Simulation summary

VNbP8 (C2, no. 5) by PET-OMAD-S (machine-learned potential) -> bulk modulus 122 GPa
Ga4Pt2RhBa (R-3m, no. 166) by HISS -> calculated band gap 0.0 eV
Cd3MgS2Se2 (R3m, no. 160), magnesium-site bismuth (Bi_Mg), 1 out of 4 by DFT (PBEsol) (remark: doubtful: the moment doesn't fit the electron count, so bands are partly filled on this k-mesh) -> net spin moment of the cell 0.778 μB, largest spin moment on one atom 0.210 μB
Ni2ZrSi2 (I4/mmm, no. 139), zirconium-site molybdenum (Mo_Zr), 1 out of 5 by r²SCAN+rVV10 -> density of states within about 0.4 eV of the Fermi level 0.554 states/eV per atom
Al12Ga3Zn (P4/mmm, no. 123), aluminum-site indium (In_Al) (site 3 of 5), 1 out of 24 by PET-MAD-S 1.6 (machine-learned potential) -> substitution energy 0.6 eV
Co4Mn (I4/m, no. 87), (110)-oriented surface, d_slab = 7.7 Å by DFT (r2SCAN) -> density of states within about 0.2 eV of the Fermi level 0.751 states/eV per atom, spin polarisation near the Fermi level -59.18 %, largest spin moment on one atom 3.575 μB
Mn2Fe3Co2, (110) film, about 11 Å thick (on the ordered crystal's own axes) by hybrid DFT (HSE06) -> net moment 2.6 μB per atom
YNiGe3 (Cmmm), (100) surface, 4.0 Å film by hybrid DFT (HSE06) (remark: doubtful: it includes the strain energy of another functional's geometry) -> surface energy 1.3 J/m²
LaAgMo2O8 (I-4) by DFT (LDA) (remark: doubtful: it includes the strain energy of another functional's geometry) -> energy of formation -2.5 eV per atom
Sc2CF2 (P-3m1, no. 164) by vdW-DF3-opt1 (remark: without LO-TO splitting) -> top optical phonon 656 cm⁻¹
PdSrSi3 (I4mm, no. 107) by DFT (PBEsol) -> lowest optical phonon at the zone centre (negative if imaginary) 127.7 cm⁻¹
Ir4LaSe8 (R-3m, no. 166), selenium-site bromine (Br_Se) (site 1 of 2), 1 out of 16 by DFT (PBEsol) -> density of states within about 0.4 eV of the Fermi level 0.306 states/eV per atom
SnAg2Au (I-4m2, no. 119), (100)-oriented surface, d_slab = 8.6 Å by MACE-MPA-0 (machine-learned potential) -> surface energy 0.6 J/m²
Zn4CdSe4Te (I-4m2, no. 119) by PBEsol+D3(BJ) (remark: doubtful: it includes the strain energy of another functional's geometry) -> energy of formation -0.4 eV per atom
Rh6WV (P-6m2, no. 187) by GAM -> density of states within about 0.4 eV of the Fermi level 0.765 states/eV per atom
HfMo2N3 (P6322), neutral Hf-on-Mo antisite (site 2 of 2), 36-atom cell, from the pure elements by DFT (PBEsol) -> defect formation energy -1.6 eV
Au2Pd8Te (C2/m, no. 12), (100)-oriented surface, d_slab = 13.7 Å by r²SCAN+SOC -> calculated band gap 0.0 eV
AuCsF6 (R-3m, no. 166), (11-20)-oriented surface, d_slab = 4.0 Å by HSE12 -> ionization potential 10.7 eV
wurtzite InAs, indium-site tantalum (Ta_In), 1 out of 18 by DFT (r2SCAN) (remark: doubtful: the moment doesn't fit the electron count, so bands are partly filled on this k-mesh) -> net spin moment of the cell 1.75 μB, largest spin moment on one atom 0.955 μB
Hf5N4 (R-3m), Zr substituting for Hf (site 1 of 3), 1 in 20 by MS-B86bl -> density of states within about 0.4 eV of the Fermi level 0.413 states/eV per atom
ordered Zr0.75Ti0.25As (P3m1, no. 156) by DFT (PBEsol) -> bulk modulus 129 GPa
Co6GaAl5 (Cmmm), (010) surface, 12.0 Å film by hybrid DFT (HSE06) -> calculated band gap 0.0 eV
GaTeSiAs (P3m1, no. 156), atomically thin sheet, 2-layer stack by HSE06+D3 (remark: doubtful) -> ionization potential 5.8 eV
SrMg5Y4 (P4/mmm), neutral Mg vacancy (site 1 of 3), 40-atom cell by DFT (r2SCAN) -> density of states within about 0.4 eV of the Fermi level 0.967 states/eV per atom
InTl4Br5 (I4/m, no. 87), (100)-oriented surface, d_slab = 15.5 Å by DFT (r2SCAN) -> electron affinity 3.0 eV
Zn4AgAu2 (R-3m, no. 166), (0001)-oriented surface, d_slab = 20.7 Å by GAM -> surface energy 0.5 J/m²
SrHfO3 (P4/mbm) by HSE06+BSE -> median energy of the optical transitions 7.790 eV
Al4Co8Nb3Ti (Pm-3m, no. 221) by DFT (PBEsol) -> volume 13 Å³ per atom
Zn2HgSSe2 (Cm, no. 8), (010)-oriented surface, d_slab = 8.0 Å by DFT (LDA) -> electron affinity 4.6 eV
Mg4B15Ge (P1, no. 1), far configuration by DFT (PBEsol) (remark: doubtful: the reference from which the result counts may be unsound) -> interaction energy of the pair (negative for attraction) -1.573 eV
Pd6YCa (P4/mmm, no. 123), neutral yttrium-on-palladium antisite (Y_Pd) (next to 4 Ca and 8 Pd), 32-atom supercell, elemental reference states by DFT (r2SCAN) -> defect formation energy -0.9 eV
SnPd2BaSb (P4/nmm, no. 129), (100)-oriented surface, d_slab = 7.0 Å by hybrid DFT (HSE06) (remark: doubtful: it includes the strain energy of another functional's geometry) -> surface energy 0.8 J/m²